Relaxed structures from a DFT study of interstitial Be at the 30° Shockley partial in Si (Fd-3m)

They can include metastable forms and reference structures, such as a clean host or a free molecule. Learned potentials proposed many of the starting structures, and made any amorphous part.

The defect in the perfect supercell (BeSi576, charge +2), relaxed in r2SCAN:
577
Lattice="20.0042 -18.8602 0 20.0042 18.8602 0 0 0 15.3993" pbc="T T T"
Si 20.005 -16.5 0.001
Si 22.229 -15.716 0
Si 15.559 -13.355 0
Si 22.226 -13.359 0
Si 17.782 -12.572 0.001
Si 24.449 -12.575 0.001
Si 11.114 -10.214 0.001
Si 17.781 -10.214 0
Si 24.446 -10.218 0
Si 13.336 -9.429 0.001
Si 20.003 -9.429 0.001
Si 26.669 -9.433 0.002
Si 13.336 -7.072 0.001
Si 20.002 -7.072 0.001
Si 8.892 -6.287 0
Si 15.559 -6.286 0.001
Si 22.224 -6.286 0.001
Si 28.893 -6.291 0.005
Si 8.891 -3.93 0.001
Si 15.558 -3.929 0.001
Si 22.225 -3.929 -0.001
Si 28.877 -3.936 -0.001
Si 35.571 -3.943 0.013
Si 4.447 -3.143 0
Si 11.114 -3.144 0.001
Si 17.781 -3.143 0.001
Si 24.448 -3.141 0
Si 4.447 -0.786 0.001
Si 11.113 -0.787 0
Si 17.78 -0.785 0.001
Si 24.446 -0.785 0
Si 31.118 -0.767 -0.001
Si 37.789 -0.781 0.005
Si 0.004 0.003 0.001
Si 6.669 -0.001 0
Si 13.336 -0.002 0
Si 20.003 0 0.001
Si 26.667 0.003 0.001
Si 33.343 0.003 0.005
Si 6.667 2.357 0
Si 13.335 2.356 0.001
Si 20.004 2.357 0.001
Si 26.671 2.36 0
Si 33.343 2.363 -0.002
Si 8.89 3.141 0
Si 15.557 3.141 0
Si 22.226 3.143 0.001
Si 28.893 3.143 0
Si 35.565 3.148 0.002
Si 8.888 5.498 0.001
Si 15.56 5.499 0.002
Si 22.228 5.5 0.001
Si 28.896 5.502 -0.001
Si 11.111 6.281 0.001
Si 17.782 6.285 -0.001
Si 24.45 6.286 0.001
Si 31.117 6.289 0.001
Si 11.109 8.639 0.005
Si 17.786 8.643 0.003
Si 24.452 8.643 0.001
Si 13.329 9.425 0.003
Si 20.008 9.427 0
Si 26.674 9.429 0.001
Si 13.352 11.784 0.012
Si 20.006 11.783 0.002
Si 26.674 11.787 0.001
Si 15.567 12.568 0.015
Si 22.229 12.573 -0.001
Si 22.229 14.929 0.002
Si 17.784 15.724 0.002
Si 31.086 -3.121 0.051
Si 18.896 -15.713 1.926
Si 18.893 -13.356 1.925
Si 25.559 -13.361 1.925
Si 14.448 -12.571 1.925
Si 21.116 -12.572 1.925
Si 14.448 -10.214 1.925
Si 21.114 -10.215 1.925
Si 27.779 -10.221 1.926
Si 10.003 -9.43 1.926
Si 16.671 -9.429 1.925
Si 23.337 -9.431 1.925
Si 10.002 -7.073 1.926
Si 16.67 -7.072 1.925
Si 23.337 -7.074 1.924
Si 30.002 -7.08 1.928
Si 12.225 -6.287 1.926
Si 18.893 -6.286 1.926
Si 25.561 -6.287 1.925
Si 32.221 -6.291 1.928
Si 5.556 -3.93 1.926
Si 12.224 -3.929 1.926
Si 18.893 -3.929 1.925
Si 25.557 -3.931 1.924
Si 32.239 -3.937 1.938
Si 7.779 -3.144 1.925
Si 14.447 -3.144 1.926
Si 21.116 -3.142 1.925
Si 27.779 -3.139 1.93
Si 34.453 -3.135 1.929
Si 1.113 -0.785 1.926
Si 7.779 -0.787 1.925
Si 14.447 -0.786 1.925
Si 21.114 -0.785 1.925
Si 27.78 -0.783 1.925
Si 34.457 -0.78 1.928
Si 3.336 0.001 1.925
Si 10.002 -0.002 1.925
Si 16.669 0 1.925
Si 23.336 0.001 1.926
Si 30 0.003 1.93
Si 36.678 0.006 1.928
Si 3.334 2.358 1.925
Si 10.001 2.355 1.925
Si 16.669 2.358 1.926
Si 23.337 2.358 1.925
Si 30.007 2.361 1.924
Si 36.677 2.363 1.926
Si 5.557 3.142 1.925
Si 12.223 3.14 1.925
Si 18.892 3.143 1.925
Si 25.559 3.144 1.926
Si 32.23 3.144 1.925
Si 12.223 5.497 1.926
Si 18.894 5.5 1.925
Si 25.562 5.501 1.925
Si 32.231 5.503 1.924
Si 7.777 6.283 1.926
Si 14.444 6.284 1.924
Si 21.116 6.285 1.925
Si 27.784 6.285 1.925
Si 14.449 8.643 1.927
Si 21.118 8.642 1.926
Si 27.785 8.643 1.925
Si 9.997 9.424 1.928
Si 16.671 9.424 1.927
Si 23.34 9.429 1.925
Si 16.68 11.78 1.936
Si 23.339 11.786 1.925
Si 18.898 12.573 1.927
Si 25.562 12.573 1.925
Si 18.894 14.929 1.927
Si 21.117 15.719 1.924
Si 20.006 -16.5 3.85
Si 11.115 -10.216 3.85
Si 24.446 -10.218 3.85
Si 13.336 -7.072 3.85
Si 20.005 -7.072 3.85
Si 26.669 -7.076 3.85
Si 28.89 -6.289 3.85
Si 8.89 -3.93 3.85
Si 15.559 -3.929 3.85
Si 28.891 -3.933 3.85
Si 4.445 -3.143 3.85
Si 31.108 -3.137 3.85
Si 4.446 -0.786 3.85
Si 11.113 -0.787 3.85
Si 6.667 2.356 3.85
Si 13.335 2.356 3.85
Si 15.556 3.144 3.85
Si 17.781 6.283 3.85
Si 17.786 8.639 3.85
Si 13.34 11.78 3.85
Si 20.01 11.785 3.85
Si 26.672 11.786 3.85
Si 15.559 12.573 3.85
Si 22.23 12.574 3.85
Si 22.226 14.93 3.85
Si 17.785 15.722 3.85
Si 22.229 -15.716 3.85
Si 15.56 -13.355 3.85
Si 22.226 -13.359 3.85
Si 17.783 -12.571 3.85
Si 24.449 -12.575 3.85
Si 17.781 -10.214 3.85
Si 13.337 -9.429 3.85
Si 20.004 -9.429 3.85
Si 26.669 -9.433 3.85
Si 8.89 -6.287 3.85
Si 15.559 -6.286 3.85
Si 22.228 -6.286 3.85
Si 22.227 -3.93 3.85
Si 35.571 -3.932 3.85
Si 11.113 -3.144 3.85
Si 17.782 -3.142 3.85
Si 24.449 -3.142 3.85
Si 17.78 -0.785 3.85
Si 24.447 -0.785 3.85
Si 31.12 -0.781 3.85
Si 37.79 -0.782 3.85
Si 0.004 0.004 3.85
Si 6.668 -0.001 3.85
Si 13.335 -0.001 3.85
Si 20.003 0.001 3.85
Si 26.668 0.002 3.85
Si 33.34 0.006 3.85
Si 20.003 2.359 3.85
Si 26.671 2.359 3.85
Si 33.343 2.362 3.85
Si 8.89 3.14 3.85
Si 22.226 3.143 3.85
Si 28.894 3.143 3.85
Si 35.565 3.148 3.85
Si 8.888 5.497 3.85
Si 15.558 5.502 3.85
Si 22.227 5.5 3.85
Si 28.897 5.501 3.85
Si 11.111 6.281 3.85
Si 24.449 6.286 3.85
Si 31.119 6.286 3.85
Si 11.111 8.638 3.85
Si 24.451 8.643 3.85
Si 13.332 9.425 3.85
Si 20.006 9.428 3.85
Si 26.673 9.428 3.85
Si 18.896 -15.713 5.774
Si 18.893 -13.356 5.775
Si 25.559 -13.361 5.775
Si 14.448 -12.571 5.775
Si 21.116 -12.572 5.775
Si 14.448 -10.214 5.775
Si 21.114 -10.215 5.775
Si 27.779 -10.221 5.774
Si 10.003 -9.43 5.774
Si 16.671 -9.429 5.775
Si 23.337 -9.431 5.775
Si 10.002 -7.073 5.774
Si 16.67 -7.072 5.775
Si 23.337 -7.074 5.776
Si 30.002 -7.08 5.772
Si 12.225 -6.287 5.775
Si 18.893 -6.286 5.774
Si 25.56 -6.287 5.775
Si 32.221 -6.291 5.772
Si 5.556 -3.931 5.774
Si 12.224 -3.929 5.775
Si 18.893 -3.929 5.775
Si 25.557 -3.931 5.776
Si 32.239 -3.936 5.763
Si 7.779 -3.144 5.775
Si 14.447 -3.144 5.775
Si 21.116 -3.142 5.775
Si 27.779 -3.139 5.771
Si 34.453 -3.135 5.772
Si 1.113 -0.785 5.774
Si 7.779 -0.787 5.775
Si 14.447 -0.786 5.775
Si 21.114 -0.785 5.775
Si 27.78 -0.783 5.775
Si 34.457 -0.78 5.772
Si 3.336 0.001 5.775
Si 10.002 -0.002 5.775
Si 16.669 0.001 5.775
Si 23.336 0.001 5.775
Si 30.001 0.003 5.771
Si 36.678 0.006 5.772
Si 3.334 2.358 5.775
Si 10.001 2.355 5.775
Si 16.669 2.358 5.774
Si 23.337 2.358 5.775
Si 30.007 2.361 5.776
Si 36.677 2.363 5.774
Si 5.557 3.142 5.775
Si 12.223 3.14 5.775
Si 18.892 3.143 5.776
Si 25.559 3.144 5.775
Si 32.23 3.144 5.775
Si 12.223 5.497 5.774
Si 18.893 5.501 5.776
Si 25.562 5.501 5.775
Si 32.231 5.503 5.776
Si 7.777 6.283 5.774
Si 14.444 6.284 5.776
Si 21.116 6.285 5.775
Si 27.784 6.285 5.775
Si 14.449 8.643 5.773
Si 21.118 8.642 5.774
Si 27.785 8.643 5.775
Si 9.997 9.424 5.772
Si 16.671 9.424 5.774
Si 23.34 9.429 5.775
Si 16.68 11.78 5.764
Si 23.339 11.786 5.775
Si 18.898 12.573 5.774
Si 25.562 12.573 5.776
Si 18.895 14.929 5.773
Si 21.117 15.719 5.776
Si 20.005 -16.5 7.699
Si 22.229 -15.716 7.7
Si 15.559 -13.355 7.7
Si 22.226 -13.359 7.7
Si 17.782 -12.572 7.7
Si 24.449 -12.575 7.7
Si 11.114 -10.214 7.699
Si 17.781 -10.214 7.7
Si 24.446 -10.218 7.7
Si 13.336 -9.429 7.7
Si 20.003 -9.429 7.7
Si 26.669 -9.433 7.698
Si 13.336 -7.072 7.7
Si 20.002 -7.072 7.7
Si 26.668 -7.077 7.702
Si 8.892 -6.287 7.7
Si 15.559 -6.286 7.7
Si 22.225 -6.286 7.699
Si 28.893 -6.291 7.695
Si 8.891 -3.93 7.699
Si 15.558 -3.929 7.7
Si 22.226 -3.929 7.701
Si 28.878 -3.936 7.701
Si 35.572 -3.943 7.687
Si 4.448 -3.143 7.7
Si 11.114 -3.144 7.7
Si 17.781 -3.143 7.699
Si 24.448 -3.141 7.7
Si 31.087 -3.122 7.65
Si 4.447 -0.786 7.699
Si 11.113 -0.787 7.7
Si 17.78 -0.785 7.699
Si 24.446 -0.785 7.7
Si 31.118 -0.768 7.701
Si 37.789 -0.781 7.696
Si 0.005 0.004 7.699
Si 6.669 -0.001 7.7
Si 13.335 -0.002 7.7
Si 20.003 0 7.7
Si 26.668 0.003 7.699
Si 33.343 0.003 7.695
Si 6.667 2.357 7.7
Si 13.335 2.356 7.699
Si 20.004 2.357 7.7
Si 26.671 2.36 7.7
Si 33.343 2.363 7.702
Si 8.89 3.141 7.7
Si 15.557 3.141 7.7
Si 22.226 3.143 7.7
Si 28.893 3.143 7.701
Si 35.565 3.148 7.698
Si 8.888 5.498 7.699
Si 15.56 5.499 7.698
Si 22.228 5.5 7.699
Si 28.896 5.501 7.701
Si 11.111 6.281 7.699
Si 17.781 6.285 7.702
Si 24.45 6.286 7.7
Si 31.117 6.289 7.699
Si 11.109 8.639 7.696
Si 17.786 8.644 7.698
Si 24.452 8.643 7.699
Si 13.329 9.425 7.698
Si 20.008 9.427 7.7
Si 26.674 9.429 7.7
Si 13.352 11.784 7.688
Si 20.006 11.783 7.698
Si 26.674 11.786 7.7
Si 15.567 12.567 7.685
Si 22.228 12.573 7.702
Si 22.229 14.929 7.698
Si 17.784 15.724 7.697
Si 18.894 -15.716 9.624
Si 18.891 -13.358 9.625
Si 25.56 -13.359 9.625
Si 14.448 -12.571 9.624
Si 21.115 -12.574 9.625
Si 14.447 -10.213 9.625
Si 21.113 -10.216 9.625
Si 27.778 -10.217 9.624
Si 10.003 -9.43 9.624
Si 16.67 -9.429 9.625
Si 23.336 -9.431 9.624
Si 10.003 -7.072 9.624
Si 16.669 -7.072 9.625
Si 23.332 -7.074 9.624
Si 29.986 -7.077 9.632
Si 12.225 -6.287 9.625
Si 18.892 -6.286 9.624
Si 25.554 -6.287 9.623
Si 32.22 -6.296 9.613
Si 5.558 -3.93 9.624
Si 12.225 -3.929 9.624
Si 18.891 -3.929 9.625
Si 25.556 -3.931 9.627
Si 32.208 -3.914 9.59
Si 7.781 -3.144 9.625
Si 14.447 -3.144 9.625
Si 21.114 -3.142 9.625
Si 27.778 -3.137 9.625
Si 34.458 -3.132 9.613
Si 1.115 -0.783 9.623
Si 7.78 -0.787 9.625
Si 14.447 -0.787 9.625
Si 21.113 -0.786 9.625
Si 27.777 -0.781 9.626
Si 34.448 -0.765 9.633
Si 3.338 0.002 9.625
Si 10.002 -0.002 9.625
Si 16.669 -0.001 9.625
Si 23.335 0.001 9.624
Si 29.998 0.002 9.625
Si 36.679 0.003 9.619
Si 3.335 2.359 9.624
Si 10.001 2.356 9.624
Si 16.67 2.356 9.624
Si 23.337 2.358 9.625
Si 30.006 2.362 9.627
Si 36.673 2.363 9.624
Si 5.558 3.144 9.625
Si 12.224 3.139 9.625
Si 18.892 3.142 9.625
Si 25.558 3.145 9.624
Si 32.227 3.149 9.623
Si 12.223 5.497 9.623
Si 18.895 5.499 9.624
Si 25.561 5.502 9.624
Si 32.229 5.507 9.624
Si 7.78 6.285 9.624
Si 14.446 6.277 9.626
Si 21.117 6.284 9.625
Si 27.783 6.287 9.624
Si 14.457 8.637 9.61
Si 21.12 8.641 9.624
Si 27.785 8.644 9.624
Si 10.001 9.425 9.619
Si 16.675 9.425 9.628
Si 23.341 9.429 9.625
Si 16.674 11.785 9.605
Si 23.341 11.786 9.624
Si 18.899 12.57 9.628
Si 25.563 12.573 9.625
Si 18.904 14.925 9.61
Si 21.125 15.721 9.626
Si 20.004 -16.5 11.55
Si 22.229 -15.717 11.55
Si 15.559 -13.353 11.55
Si 22.225 -13.36 11.55
Si 17.783 -12.571 11.55
Si 24.448 -12.576 11.55
Si 11.114 -10.214 11.55
Si 17.78 -10.214 11.55
Si 24.444 -10.219 11.55
Si 13.336 -9.429 11.55
Si 20.003 -9.429 11.55
Si 26.667 -9.435 11.55
Si 13.336 -7.072 11.55
Si 20.002 -7.072 11.55
Si 26.653 -7.08 11.55
Si 8.892 -6.287 11.55
Si 15.559 -6.286 11.55
Si 22.224 -6.286 11.55
Si 28.875 -6.293 11.549
Si 8.891 -3.93 11.55
Si 15.558 -3.929 11.55
Si 22.223 -3.93 11.55
Si 28.879 -3.943 11.55
Si 35.608 -3.912 11.55
Si 4.45 -3.143 11.55
Si 11.114 -3.144 11.55
Si 17.78 -3.143 11.55
Si 24.445 -3.141 11.55
Si 31.103 -3.133 11.549
Si 4.447 -0.785 11.55
Si 11.113 -0.787 11.55
Si 17.78 -0.786 11.55
Si 24.445 -0.784 11.55
Si 37.787 -0.767 11.55
Si 0.01 0.003 11.55
Si 6.67 0 11.55
Si 13.336 -0.002 11.55
Si 20.002 0 11.55
Si 26.665 0.004 11.55
Si 6.668 2.358 11.55
Si 13.336 2.355 11.55
Si 20.004 2.357 11.55
Si 26.669 2.361 11.55
Si 8.892 3.141 11.55
Si 15.558 3.139 11.55
Si 22.226 3.143 11.55
Si 28.891 3.146 11.55
Si 35.566 3.149 11.55
Si 8.888 5.499 11.55
Si 15.562 5.497 11.55
Si 22.228 5.5 11.55
Si 28.895 5.504 11.55
Si 11.114 6.277 11.55
Si 17.783 6.282 11.55
Si 24.45 6.286 11.55
Si 31.117 6.289 11.55
Si 11.095 8.637 11.55
Si 17.789 8.64 11.55
Si 24.452 8.643 11.55
Si 20.01 9.426 11.55
Si 26.674 9.429 11.55
Si 13.335 11.738 11.549
Si 20.011 11.782 11.55
Si 26.674 11.787 11.55
Si 15.572 12.564 11.55
Si 22.232 12.573 11.55
Si 22.232 14.929 11.55
Si 17.846 15.739 11.549
Be 33.353 -4.726 11.552
Si 31.125 -0.767 11.55
Si 33.339 0.021 11.55
Si 33.34 2.378 11.55
Si 13.336 9.362 11.55
Si 18.894 -15.716 13.475
Si 18.891 -13.358 13.475
Si 25.56 -13.359 13.475
Si 14.448 -12.571 13.475
Si 21.115 -12.574 13.475
Si 14.447 -10.213 13.475
Si 21.112 -10.216 13.475
Si 27.778 -10.217 13.475
Si 10.003 -9.43 13.475
Si 16.67 -9.429 13.475
Si 23.336 -9.432 13.475
Si 10.003 -7.072 13.475
Si 16.669 -7.072 13.475
Si 23.332 -7.074 13.475
Si 29.986 -7.077 13.466
Si 12.225 -6.287 13.475
Si 18.892 -6.286 13.475
Si 25.554 -6.287 13.477
Si 32.22 -6.297 13.486
Si 5.558 -3.93 13.475
Si 12.225 -3.929 13.475
Si 18.891 -3.929 13.475
Si 25.556 -3.931 13.472
Si 32.208 -3.915 13.51
Si 7.781 -3.144 13.475
Si 14.447 -3.144 13.475
Si 21.114 -3.143 13.475
Si 27.778 -3.137 13.474
Si 34.458 -3.133 13.487
Si 1.115 -0.783 13.477
Si 7.78 -0.787 13.475
Si 14.447 -0.787 13.475
Si 21.113 -0.786 13.475
Si 27.777 -0.781 13.473
Si 34.448 -0.766 13.467
Si 3.338 0.002 13.475
Si 10.003 -0.002 13.475
Si 16.669 -0.001 13.475
Si 23.335 0.001 13.475
Si 29.998 0.002 13.474
Si 36.679 0.003 13.48
Si 3.335 2.359 13.475
Si 10.001 2.356 13.475
Si 16.67 2.356 13.475
Si 23.337 2.358 13.475
Si 30.006 2.362 13.472
Si 36.673 2.363 13.475
Si 5.558 3.143 13.475
Si 12.224 3.139 13.475
Si 18.892 3.142 13.475
Si 25.558 3.145 13.475
Si 32.227 3.149 13.477
Si 12.223 5.496 13.477
Si 18.895 5.499 13.475
Si 25.561 5.502 13.475
Si 32.229 5.507 13.475
Si 7.78 6.285 13.475
Si 14.446 6.276 13.473
Si 21.117 6.284 13.475
Si 27.783 6.287 13.475
Si 14.457 8.636 13.49
Si 21.12 8.641 13.475
Si 27.785 8.645 13.475
Si 10 9.425 13.48
Si 16.675 9.425 13.472
Si 23.341 9.429 13.475
Si 16.674 11.784 13.494
Si 23.341 11.786 13.475
Si 18.899 12.57 13.471
Si 25.563 12.573 13.475
Si 18.903 14.925 13.489
Si 21.125 15.721 13.473
Si 26.668 -7.077 15.398
